Calculated properties

Bi2Se (P-3m1)
functional: r2SCAN+D4
compression modulus: 34 GPa

CuCo4Ti3 (11-20) surface (R-3m)
functional: r2SCAN
workfunction: 4.38 eV

dimolybdenum carbide (P-31m)
functional: phonons alone in PBEsol, at 300 K
300 K mean free path of conduction electrons: 2.6 nm

Fe3Pd8 (I4/mmm), (001) surface
functional: r2SCAN
specific surface energy: 1.42 J m⁻²

ZrAgCsTe3 (P21/m)
functional: r2SCAN+rVV10
crystal density: 5.82 g/cc
E_compound − E_competing phases: -9 meV per atom
energy of cohesion: 3.88 eV per atom

defect chalcopyrite manganese thiogallate (121) surface
functional: r2SCAN
specific surface energy: 0.59 J m⁻²

In4Te3S2 (C2/m)
functional: r2SCAN+rVV10
calculated band gap Eg: 0.00 eV

GaAcO3 (Pm-3m)
functional: r2SCAN
volume per atom: 12.3 Å³/atom